Computed values

diamond (carbon), substitutional Al paired with substitutional Be, charge +1, spin 1, about C3v symmetry, nucleus: C with 4 C at 1.52 to 1.55 Å, 1.52 Å from the atom with the most spin, mean of 6 alike
functional: HSE06
A_iso(¹³C): -2.88 MHz
axial component b of the carbon-13 hyperfine tensor (A∥ = a + 2b): 1.90 MHz
Voronoi spin population of the atom: 0.021 electrons
Np↑ − Np↓ in the atom's PAW sphere: 0.012 electrons